crystal; space group; case; method; remark; result
intermetallic PtPdZn2; Cmcm; (001) surface, 6.1 Å film; LDA+SOC; doubtful; density of states within about 0.2 eV of the Fermi level 0.377 states/eV per atom
TiSiC2; P3m1; -; DFT-PBEsol; -; "lattice constant a 3.241 Å; lattice constant c 5.044 Å; density 3.617 g/cm³; mean distance to the nearest neighbour 1.912 Å; shortest distance between two atoms 1.879 Å"
RbFe2As2; I4/mmm; (101) surface, 10.7 Å film; DFT-PBEsol; -; "mean distance to the nearest neighbour 2.510 Å; distance between the film's outermost nuclei 9.904 Å; shortest distance between two atoms 2.263 Å"
β-elemental tin; -; (110) surface, 8.2 Å film; DFT-PBEsol; -; "mean distance to the nearest neighbour 2.967 Å; distance between the film's outermost nuclei 6.180 Å; shortest distance between two atoms 2.967 Å"
ordered GeS0.5Te0.5; Cm; (010) surface, 8.1 Å film; PET-OMat-S (machine-learned potential); -; surface energy 0.21 J/m2
BiSbSeTe2; P1; Mg substituting for Bi (next to 1 Se and 5 Te), 1 in 6; DFT (LDA); doubtful: it includes the strain energy of another functional's geometry; substitution energy -1.05 eV
InGaSbAs; P3m1; -; DFT-PBEsol; -; density of states within about 0.4 eV of the Fermi level 0.127 states/eV per atom
sodium orthothiostannate (Na4SnS4); P-42_1c; (001) surface, 3.5 Å film; DFT (r2SCAN); -; electron affinity 3.19 eV
copper (Cu); Fm-3m; (111) surface, 10.3 Å film; DFT-PBEsol; -; density of states within about 0.2 eV of the Fermi level 0.316 states/eV per atom
β-brass (CuZn); -; Cu-site Fe, 12.5% Fe; DFT-PBEsol; -; "density of states within about 0.4 eV of the Fermi level 0.263 states/eV per atom; spin polarisation near the Fermi level -17.15 %; net spin moment of the cell 1.965 μB; largest spin moment on one atom 2.110 μB"
HfTiGeSi3; -; slab cut parallel to the (100) plane, about 9 Å thick (on the ordered crystal's own axes), with Sn for the outermost Ge; DFT (r2SCAN); -; density of states within about 0.2 eV of the Fermi level 0.486 states/eV per atom
Sr2BrCl2I; P-6m2; -; DFT (r2SCAN); -; mean electron effective mass 0.47 m_e
titanium monosulphide (TiS); P-6m2; (11-20) surface, 11.3 Å film; PET-OMAD-S (machine-learned potential); -; surface energy 1.77 J/m2
Cr2MnO4 (chromium manganese oxide); Fd-3m; -; DFT-PBEsol; not the ground state; formation energy -1.84 eV/atom
LiFeN (lithium iron nitride); P6_3mc; (11-20) surface, 4.4 Å film; PET-OMat-S (machine-learned potential); -; surface energy 1.32 J/m2
hexagonal delafossite copper scandium oxide; -; (11-20) surface, 6.5 Å film; DFT-PBE; -; surface energy 0.91 J/m2